WMoSi₄ (space group C2/m, No. 12) was studied in PBE, where its E_form equals -0.42 eV/atom.
NaGaSe2 (space group I4/mcm) was studied in PBE, where its E_form equals -0.84 eV/atom.
Mo4S5TeSe2 (space group Pm) was studied in PBE+D3(BJ), where its E_form equals -0.82 eV/atom.
MgVF5 (space group C2/c) was studied in r2SCAN, where its E_form equals -3.50 eV/atom.